Simulation summary

compound & space group & case & theory & remark & result \\
\hline
monoclinic C28H22O2S4 & P2_1/c & - & HLE17 & - & calculated minimum direct band gap 1.416 eV \\
rhombohedral InGa3Al3Sb7 & R3m & - & r²SCAN+D3(BJ)-ATM+SOC & - & calculated energy band gap 0.18 eV \\
tetragonal Cs3Cu2I & P4/mmm & - & DFT (r2SCAN) & - & K_0 10 GPa \\
Sr2CaIrS6 & P21/c & - & DFT (LDA) & doubtful: it includes the strain energy of another functional's geometry & formation energy from the elements -1.50 eV/atom \\
TlVF8 & Amm2 & on the lattice of TlNbF8 & DFT (r2SCAN) & - & onset of the high-absorption region (α ≥ 10/μm) 3.513 eV; R(589 nm) 10.44 %; n at 589 nm 1.955; optical extinction coefficient at a wavelength of 589 nm 0.000; n at 193 nm 1.513; optical extinction coefficient at a wavelength of 193 nm 0.820 \\
orthorhombic Ca2HfNb3Ir4 & C222 & at 6 GPa & HSEsol & - & DOS within ~0.2 eV of E_F 0.260 states/eV per atom \\
cubic MgHfNi4 & F-43m & under biaxial strain of -1.2% in the (001) plane & DFT (r2SCAN) & - & mean atomic volume 12.8 A^3/atom \\
Hf2Ti2Cu3 & P3m1 & - & HISS & - & DOS within ~0.2 eV of E_F 0.899 states/eV per atom \\
Ti8NiHg3 & P4/mmm & - & PET-OMat-S (machine-learned potential) & - & lowest zone-center optical phonon frequency (negative if imaginary) 37.85 cm⁻¹ \\
monoclinic TaAg5 & C2/m & - & EAM (force field) & without LO-TO splitting & highest Γ-point phonon frequency 168 cm⁻¹ \\
tetragonal Sr2Rh4NiSb3 & P-4m2 & - & DFT (PBEsol) & - & lattice parameter a 4.346 Å; lattice parameter c 10.73 Å; density ρ 8.283 g/cc; avg. NN distance r_NN 2.721 Å \\
monoclinic Ti3PtSi4 & Pm & uniaxial [001] strain of +0.75% & DFT (PBEsol) & - & mean atomic volume 14.5 A^3/atom \\